Calculated properties

RPBE//r2SCAN+rVV10 run on wurtzite ZnO(0001) hydroxylated with 5.6 bridging OH per nm², after adsorption of 1.8 HF per nm², removal of one surface atom as H2O(g), 1.08 nm² cell (remark: not checked against measurements; a rebuilt layer, which a real surface needn't reach; an upper bound; the polar slab has an unscreened field) finished: minimum removal energy over the sites sampled, any ligands coming from the surface = 0.68 eV
LAK on r2SCAN geometries run on amorphous mixed oxide of indium, gallium and zinc in the atomic proportions 1:3:2, O atom (of a hydroxyl; neighbours Ga at 1.99 Å (which has 5 O), Ga at 2.02 Å (4 O), In at 2.43 Å (5 O); H at 0.971 Å; 0.97 Å from the defect) at an O vacancy holding two H (charge +2; as one H on metal and a hydroxyl; the missing O was bonded to 2 In, 1 Ga and 1 Zn; nearest metals Ga at 1.7 Å, In at 2.2 Å, Zn at 2.6 Å, In at 2.7 Å and Ga at 3.7 Å) (remark: such values missed their lab check; a learned potential made the glass) finished: nuclear quadrupole coupling constant C_Q of ¹⁷O = -6.61 MHz, η (EFG) = 0.22
B2GP-PLYP-D3(BJ)//ωB97X-D3(BJ) run on gaseous Rh(acac)2, name: bis(acetylacetonato)rhodium (remark: not checked against measurements) finished: vertical ionization potential = 7.67 eV, vertical electron affinity (VEA) = 1.66 eV, AEA = 1.67 eV, anion vertical detachment energy = 1.72 eV
harmonic transition-state theory on RPBE//rev-vdW-DF2 run on surface reaction H2O_ads → OH_ads + H_ads on single-crystal Mo(110) finished: decadic logarithm of the forward rate coefficient in s⁻¹ at 200 °C = 8.1, decadic logarithm of the forward rate coefficient in s⁻¹ at 300 °C = 8.8, decadic logarithm of the forward rate coefficient in s⁻¹ at 400 °C = 9.3, log10 of the backward rate constant in site⁻¹ s⁻¹ at 300 °C and unit coverages = -1.0, log₁₀ of the surface reaction probability per collision from the gas phase at 300 °C = -4.1
rev-vdW-DF2 run on cyclo[CH2CH2CHCHCH] adsorbed on Si-terminated NbSi2(10-12) finished: d_min(C–Nb), adsorbate C to surface Nb = 2.26 Å, d_min(C–Si), adsorbate C to surface Si = 1.91 Å, longest intra-adsorbate C-C bond length = 1.57 Å
PBEsol (partly with r2SCAN force constants) + T-matrix and Boltzmann transport run on beta-silicon nitride (P63/m), magnesium at the silicon position, charge -2, no free-carrier scattering, 1e20 defects/cm³, averaged over directions (remark: the same calculation in r2SCAN missed its lab check on dopants that give free carriers; the defect's scattering is probably a little low; this method makes the pure crystal's conductivity far too high) finished: Δ(1/κ) at 300 K = 5.5 m K/kW
ωB97X-D3(BJ) run on gaseous InFI2⁺, doublet, cation of: fluorodiiodoindium finished: ZPVE = 0.083 eV
r2SCAN+rVV10 run on single Zn adatom on Si(111), with one CH3 on each top Si atom finished: closest H separation at the diffusion saddle point (lowest-barrier hop) = 3.03 Å, elevation above the unadsorbed surface's outermost atom at the activated state of the easiest hop = 2.88 Å, Bader charge in the transition state (TS) of the easiest hop = 0.02 e, magnitude of the adatom's Hirshfeld spin moment at the transition state of the lowest-barrier hop = 0.00 μ_B
B2GP-PLYP-D3(BJ)//ωB97X-D3(BJ) run on gaseous RuHF3, name: trifluorohydridoruthenium (remark: not checked against measurements) finished: anion vertical detachment energy = 4.07 eV
RPBE on r2SCAN+rVV10 geometries run on lone hafnium atom on a free-standing one-layer 1H-WSe2 membrane with one vacant Se column (two Se atoms missing) (remark: the same calculation in r2SCAN+rVV10 missed its lab check) finished: adsorption energy at the most stable site, relative to the isolated atom (positive = bound) = 4.68 eV, relative energy of the permeation transition state (reference: isolated atom) = -1.40 eV, energy at the most stable site relative to an adatom on the pristine sheet = -3.69 eV, transition-state energy for passing through the sheet, relative to an adatom on the pristine sheet = -0.41 eV
PBE0-D3(BJ)//ωB97X-D3(BJ) run on homogeneous gas reaction AlF3 + H → AlF2 + HF (abstraction by H) (remark: the same calculation in ωB97M-V missed its lab check on activation energies; the saddle lies below the separated products) finished: activation enthalpy at 298 K relative to the separated reactants on the doublet surface = 60.6 kJ/mol
RPBE//rev-vdW-DF2 run on surface reaction MoO(NH3)Cl4(ads) → MoOCl4(ads) + NH3(ads) on Mo/N-terminated β-Mo2N(001) (remark: only an estimate, as no saddle converged; further bonds break past the saddle) finished: activation energy (Ea) relative to the adsorbed reactant state = 0.30 eV
PW6B95-D3(BJ)//ωB97X-D3(BJ) run on oxidative-addition intermediate for Co(CH2CHCH2)(CO)2(g) + H2(g) → CoH2(CH2CHCH2)(CO)2(g), singlet, with both the old and the new bonds (remark: not checked against measurements) finished: H(298 K) − ΣH(free reactants, 298 K) = 12.8 kJ/mol
r2SCAN+rVV10 run on W (110), bare, full inhibitor layer of benzenethiol (bound by PhSH → C6H5* + S* + ½ H2), 1.48 nm² cell, 2.0 molecules per nm² (remark: the first product reacted further; this form may be reached only by further steps) finished: work function = 3.99 eV
PBEsol run on cubic Sr4Bi3 (I-43d), r2SCAN structure (remark: without dispersion, so weakly bound layers or chains may lie too far apart) finished: average carrier speed at the Fermi level = 2.38 ×10⁵ m/s
ωB97X-D3(BJ) run on gas-phase reaction MoOCl4 + Si(OH)2(OSiH3)2 → Mo(OSi(OH)(OSiH3)2)(OH)Cl4, second reactant: a molecular model of a geminal silanol; surface modeled: silica finished: Hirshfeld charge of Mo in the first reactant = 0.82 e, length of the hydrogen–oxygen bond that reacts in the second reactant = 0.96 Å, Mayer's bond order for the reacting hydrogen-oxygen bond in the second-listed reactant = 0.93
harmonic transition-state theory on optB88-vdW//rev-vdW-DF2 run on C2H5* ⟶ CH3CH* + H* at the Si-terminated (011) facet of RhSi (MnP structure type, lattice constants b < a < c) (remark: the same calculation in rev-vdW-DF2 missed its lab check on barriers) finished: decadic logarithm of the forward rate coefficient in s⁻¹ at 200 °C = 0.4, decadic logarithm of the forward rate coefficient in s⁻¹ at 300 °C = 2.5, decadic logarithm of the forward rate coefficient in s⁻¹ at 400 °C = 4.0, log10 of the backward rate constant in site⁻¹ s⁻¹ at 300 °C and unit coverages = 8.8
HSE06 ΔSCF on r2SCAN+rVV10 geometries run on bare, unpassivated (110) InP, surface In atom (bonded to 2 P, and to 2 O of the adsorbate; 0.2 Å below the adsorbate-free surface's top heavy atom) beside reacted O3 (split into 3 × O (on In and P)), coverage 0.68 per nm² (remark: its lab check passed, but had no case like this; other products may be lower) finished: In 3d5/2 relative binding energy (substrate line set to zero) = 0.40 eV
r2SCAN+rVV10 run on free-standing (001) slab of polar orthorhombic (Pca21) Hf0.5Zr0.5O2 with 6 cation layers, polar axis c, Hf and Zr in alternate planes, bare, faces named by its polarization as cut (remark: not checked against measurements) finished: total energy of the corresponding bulk phase relative to the bulk m-phase (P21/c) = 39.3 meV per cation
ωB97M-V//ωB97X-D3(BJ) run on gas-phase dissociative ionization e⁻ + GaH(OtBu) → GaH⁺ + OtBu + 2 e⁻ (remark: not checked against measurements) finished: 0 K thermochemical limit for the reaction = 10.78 eV
scalar-relativistic LDA run on isolated neutral Hg–Hg diatomic system, lowest electronic state found, relative to the separate atoms (remark: not checked against measurements) finished: interatomic potential at 1 Å = 392.3 eV, interatomic potential at 1.1 Å = 254.0 eV, interatomic potential at 1.2 Å = 165.6 eV, interatomic potential at 1.3 Å = 109.6 eV, interatomic potential at 1.4 Å = 73.29 eV, interatomic potential at 1.5 Å = 48.64 eV
LDA run on tetragonal (P42/nmc) HfO2:Al with Al at a cation-site fraction of 6.25% and compensating V_O at an O-site fraction of 1.56%, clamped to the polar phase's (001) plane at -1% biaxial strain, in its own lowest orientation, one quasi-random Hf30Al2O63 cell (remark: the same calculation in r2SCAN+rVV10 missed its lab check; the tetragonal cell is distorted, and is tetragonal only on average) finished: energy relative to the polar o-phase (Pca2_1) film = 23.7 meV per formula unit
DLPNO-CCSD(T)/CBS//B3LYP-D4 plus ωB97M-V/SMD solvation run on Br2 + In(OH)2(PH2)(H2O) → PH2Br + InBr(OH)2(H2O) (in water), undissociated molecules at 1 mol/L in pure water, no explicit solvent (remark: checked against only a few measurements) finished: change in Gibbs energy on reaction at 25 °C = -193.0 kJ/mol
r2SCAN on HSE06 geometries run on 4H-silicon carbide (P63mc), pair made of boron at the carbon position and interstitial carbon, 4H polytype, charge 0, spin 1/2, on the quasi-cubic site of C, about Cs symmetry (remark: this charge is never the stable one) finished: total boron spin population = 0.07 electrons, total carbon spin population = 0.65 electrons, total silicon spin population = 0.28 electrons